* Ti₃MoCN₃ in Amm2: MACE-MPA-0 (machine-learned potential) formation energy -1.24 eV/atom
* HfPdSi in Pnma: SevenNet-l3i5 (machine-learned potential) formation energy -0.96 eV/atom
* Al3P2As in Imm2: PBE+D3(BJ) (remark: doubtful: it includes the strain energy of another functional's geometry) formation energy -0.52 eV/atom
* In₂GaPAs₂ in Imm2: revPBE formation energy -0.29 eV/atom
* cubic perovskite KPbCl₃: GGA-PBE formation energy -1.45 eV/atom
* stannic oxide in P6₂22: r²SCAN (remark: doubtful: it includes the strain energy of another functional's geometry) formation energy -1.42 eV/atom; vs observed: SnO2 (rutile, P42/mnm): formation enthalpy = -138.8 kcal/mol, or -2.006 eV/atom
* Mg₂SnPBr₃ in P4/mmm: SevenNet-l3i5 (machine-learned potential) formation energy -0.91 eV/atom
* titanium orthosilicate in Imm2: TPSS formation energy -2.93 eV/atom
* Ga₆N₅P in Cm: PET-OMat-S (machine-learned potential) formation energy -0.37 eV/atom
* In₄AlN₃Sb₂ in Cm: GGA-PBE formation energy -0.05 eV/atom
* KLaHf2O6 in Pmm2: r²SCAN formation energy -3.65 eV/atom
* MgMnTi2O6 in R3: PBE+U formation energy -3.17 eV/atom
* Hg₂ZnS₃ in C2: LDA (remark: doubtful: it includes the strain energy of another functional's geometry) formation energy -0.41 eV/atom
* ordered Sn₀.₂₅Ge₀.₇₅ in I-42d: PET-OMat-S (machine-learned potential) formation energy 0.03 eV/atom
* Nd2CuO4 in I4/mmm: r²SCAN (remark: doubtful: it includes the strain energy of another functional's geometry) formation energy -2.78 eV/atom
* Ca4PBiO in I4mm: WC (remark: doubtful: it includes the strain energy of another functional's geometry) formation energy -1.65 eV/atom
* LaScTa₂O₈ in Cm: r²SCAN formation energy -3.41 eV/atom
* GeC₅Si₂ in Cm: PET-OMat-S (machine-learned potential) formation energy 0.26 eV/atom
* CrNbAs₂Cl₂ in P-6m2: r²SCAN (remark: doubtful: it includes the strain energy of another functional's geometry) formation energy -0.45 eV/atom
* Si3C5 in Cm: LDA formation energy 0.71 eV/atom
* AgCuAl₂S₄ in I-4: MACE-MPA-0 (machine-learned potential) formation energy -0.78 eV/atom
* zinc(II) selenide: LDA (remark: doubtful: it includes the strain energy of another functional's geometry) formation energy -0.65 eV/atom; vs observed: formation enthalpy = -163 kJ/mol (298 K)
* ordered PbS₀.₈Se₀.₂ in I-4m2: PET-OMat-S (machine-learned potential) formation energy -0.40 eV/atom
* manganese monosilicide in P6₃/mmc, initial structure: NiAs type: SevenNet-l3i5 (machine-learned potential) formation energy -0.34 eV/atom; vs observed: MnSi (P213): formation enthalpy = -60.7 kJ/mol (298 K)
* Ca2SO in P4/mmm: GGA-PBEsol formation energy -2.36 eV/atom
* ordered Sn₀.₂₅Si₀.₇₅C in Pmm2: PET-OMat-S (machine-learned potential) (remark: doubtful: it includes the strain energy of another functional's geometry) formation energy 0.74 eV/atom
* Sb₅AlP₆ in Pm: WC (remark: doubtful: it includes the strain energy of another functional's geometry) formation energy 0.02 eV/atom
* ordered Sn₀.₅Si₀.₅O₂ in Pmn2₁: GGA-PBEsol formation energy -2.16 eV/atom
* ScAl₃O₆ in R3: GGA-PBEsol formation energy -3.23 eV/atom
* CaMgPt₃O₈ in R3m: GGA-PBE formation energy -1.28 eV/atom
* Rb₂AgTiF₆ in Fm-3m: r²SCAN+rVV10 (remark: doubtful: it includes the strain energy of another functional's geometry) formation energy -2.96 eV/atom
* ordered Mg₀.₅Cd₀.₂₅Zn₀.₂₅O in I4/mmm: MACE-MPA-0 (machine-learned potential) formation energy -1.97 eV/atom